{"compound": "monoclinic HfO2", "space_group": "P21/c, #14", "system": "N_i-Ta_Hf, lowest-energy configuration for each charge state", "method": "hybrid DFT (HSE06)", "remark": "not checked against measurements", "lowest principal elastic dipole moment at charge 0 (positive sign: defect expands the lattice) [eV]": -3.3, "median of the three elastic dipole tensor eigenvalues for the defect with charge 0 (positive when the crystal tends to expand) [eV]": 3.4, "largest principal value of the elastic dipole tensor in charge state 0 (positive for lattice expansion) [eV]": 8.2}
{"compound": "lone ruthenium adatom on monolayer MoTe2", "method": "r2SCAN+rVV10", "minimum adatom–Te distance at the TS of the lowest-barrier hop [Å]": 2.50, "perpendicular height at the transition state for the most favourable hop, referenced to the clean surface's highest atom [Å]": 1.54, "atoms-in-molecules (AIM) charge at the saddle point of the minimum-barrier hop [e]": 0.06, "unsigned Hirshfeld spin moment of the adatom in the transition state for the easiest hop [μB]": 1.74}
{"compound": "B3-type ZnO with cation-site occupancies of 8.33% Na and 8.33% Al", "system": "unstressed, disorder represented by a single Zn40Na4Al4O48 quasirandom cell", "method": "r2SCAN+rVV10", "unit-cell volume per cation site [Å³]": 23.52}
{"compound": "zinc-blende Si0.5Ge0.5", "system": "point defect Nb_Si, an ordered alloy, charge 0, spin 1/2, about D2d symmetry, nucleus: Si with 4 Ge at 2.40 Å, 3.95 Å from the atom with the most spin, mean of 4 alike", "method": "hybrid DFT (HSE06)", "remark": "the isotropic part lacks core polarization", "²⁹Si principal hyperfine coupling constant (smallest in magnitude) [MHz]": -0.93, "intermediate-magnitude principal value of the ²⁹Si hyperfine tensor [MHz]": -1.89, "silicon-29 hyperfine interaction along the principal axis of strongest coupling [MHz]": -1.93}
{"compound": "grain boundary diffusion of C along the Σ3(112)[1-10] symmetric tilt boundary of fcc Cu", "method": "RPBE", "remark": "the same calculation in r2SCAN missed its lab check", "relative energy of substitutional C, referenced to the most stable C state there [eV]": 0.78, "excess energy of C on an interstitial site over the most favorable C configuration there [eV]": 0.00}
{"compound": "hydrogen interstitial (H_i) in the vicinity of the monolayer MoS2/a-SiO2 interface", "system": "0.4 Å into the monolayer MoS2 from interface 1, bonded to 1 O at charge +1, bonded to 1 H at charge -1, Fermi level at the VBM of monolayer MoS2, against H2 molecules", "method": "HSE06+D3(BJ)", "remark": "one site in one model; includes a wider rearrangement of the stack; its depth differs with its charge; not checked against measurements", "ΔHf (q = +1) [eV]": -0.32}
{"compound": "reaction Ti(CH3)2Cp2* → Ti(CH3)2(Cp)* + (Cp)* on Si-terminated C54-TiSi2(111) precovered with 8.8 Cl per nm²", "system": "cell cross-section 1.82 nm^2", "method": "harmonic transition-state theory on r2SCAN+rVV10//rev-vdW-DF2", "remark": "the same calculation in rev-vdW-DF2 missed its lab check on clean surfaces' barriers; the barrier may be far too high, as the path may not begin at the reactant's lowest pose; the surface itself rearranges; counts from the reactant's rearranged layer; the top may be too high, as its layer is in a higher form than the reactant's; may include a further rebuilding of the surface; a lower path may have been missed; only an estimate, as no saddle converged; may be too fast, as any rise to the separated fragments isn't counted", "decadic logarithm of the reactive sticking coefficient at 300 °C in the absence of blocking by the layer": -17.9}
{"compound": "CH3OH* → CH2OH* + H* on Mo(110) precovered with 1.7 C6H6/nm²", "system": "cell cross-section 1.75 nm^2", "method": "RPBE//rev-vdW-DF2", "remark": "any barrier to entering the layer is left out", "TS energy vs. gas-phase reactant [eV]": 0.90}
{"compound": "Sr4Ti3O10:Hf (Ruddlesden-Popper structure, 2 Hf in place of Ti per 2 f.u.)", "system": "minimum-energy arrangement found, unstressed, space group P21/c, Ruddlesden-Popper parent axes a ≤ b", "method": "PBEsol on r2SCAN+rVV10 geometries", "remark": "not checked against measurements; the Ruddlesden-Popper cell can't hold tilts that may lower it; its symmetry isn't settled", "avg. Hf Born effective charge (BEC, aa component) [e]": 5.76, "average Born effective charge of Hf along the b axis [e]": 5.76, "average Born effective charge of Hf along the c axis [e]": 6.15, "avg. O Born effective charge (BEC, aa component) [e]": -2.94, "average Born effective charge of O along the b axis [e]": -2.94, "average Born effective charge of O along the c axis [e]": -2.84}
{"compound": "Rh-site Zr at the [1-10] symmetric tilt Σ3 (112) grain boundary in CsCl-type RhAl", "system": "0.87 nm² per solute atom", "method": "DFT (PBEsol)", "remark": "not checked against measurements", "minimum segregation energy over all sites, relative to a substitutional site in bulk RhAl (negative if bound) [eV]": -1.29}
{"compound": "hydroxylated α-Al2O3(0001) slab carrying 15.3 bridging OH groups per square nanometer of surface", "system": "C atom (in a molecule with no bond to the surface; bonded to O and 2 C; one of 6 alike) of intact adsorbed Ir(acac)3, adsorbate coverage of 0.73 per nm²", "method": "HSE06 ΔSCF on r2SCAN+rVV10 geometries", "remark": "not checked against measurements", "core-level C 1s binding-energy shift (relative to C bonded to O and 2 C in gaseous Ir(acac)3) [eV]": -0.46}
{"compound": "hydroxylated m-ZrO2(-111) slab with 4.5 bridge-bonded OH per nm² of surface", "system": "surface O atom (bonded to H and Zr, and to Hf of the adsorbate; 0.3 Å above the adsorbate-free surface's top heavy atom) beside intact adsorbed Hf(NEtMe)4, adsorbate coverage of 0.75 per nm²", "method": "r2SCAN on r2SCAN+rVV10 geometries", "remark": "at best metastable, as a reacted form is lower; a bond of the surface opens", "ground-state Bader charge of O [e]": -1.29, "final-state partial charge on O from Bader analysis, including the charge of the core hole [e]": -0.85}